Crystal, System, Functional, Remark, Result
bare W(110) surface, "reaction [C6H5N]H* + Ta(NtBu)(NMe2)3 → [C6H5N]Ta(NtBu)(NMe2)2* + HNMe2 (Ta(NtBu)(NMe2)3 = (tert-butylimido)tris(dimethylamido)tantalum) at a full inhibitor layer of aniline (bound by aniline → C6H6N* + ½ H2; 2.7 per nm²), 1.48 nm² cell, gas at 10 Pa", transition-state theory on rev-vdW-DF2//r2SCAN+rVV10, not checked against measurements; with estimated vibrations, "log10 of the site-normalized net reaction rate in s⁻¹ at 150 °C, with competing channels neglected -12.8; log10 of the site-normalized net reaction rate in s⁻¹ at 250 °C, with competing channels neglected -11.7; log10 of the site-normalized net reaction rate in s⁻¹ at 350 °C, with competing channels neglected -10.9"
bare Mo(110) surface, "reaction MoO2Cl2 → MoOCl2* + O* at a full inhibitor layer of 1,3-diisopropylimidazol-2-ylidene (bound by IiPr → C9H15N2* + ½ H2; 2.0 per nm²), 1.54 nm² cell, gas at 10 Pa", transition-state theory on r2SCAN+rVV10, "not checked against measurements; from a constrained structure, not a true saddle; other bonds change too; the adsorbed precursor is ionized, so this holds only at about one per cell; the inhibitors move aside, over an unknown barrier; the product can fall back, so it assumes a further step that takes 1 s; the reference layer relaxed to a lower form; the top may be a constrained point on the way into the layer; with estimated vibrations", "log10 of the site-normalized net reaction rate in s⁻¹ at 250 °C, with competing channels neglected 4.2; log10 of the site-normalized net reaction rate in s⁻¹ at 400 °C, with competing channels neglected 4.2"